[DFT-PBEsol] cubic perovskite TiSrO3, ε_[110] = +2%, uniaxial: energy difference ΔE with respect to the unstrained lattice = 3.944 meV/atom, uniaxial stress (+ tensile, − compressive) = 5.553 GPa
[DFT-PBEsol] SnGeSi4 (space group Imm2), +1% biaxial strain in the (001) plane: energy difference ΔE with respect to the unstrained lattice = 1.820 meV/atom, average of the two in-plane principal stresses (tension taken as positive) = 1.313 GPa
[PET-MAD-S 1.6 (machine-learned potential)] hcp Ru (space group P63/mmc), +2.25% biaxial strain in the (0001) plane: energy difference ΔE with respect to the unstrained lattice = 22.23 meV/atom, average of the two in-plane principal stresses (tension taken as positive) = 11.31 GPa
[SCC-DFTB (tight binding)] R8 Si, biaxially strained by -1% in the (0001) plane: energy difference ΔE with respect to the unstrained lattice = 2.380 meV/atom, average of the two in-plane principal stresses (tension taken as positive) = -2.122 GPa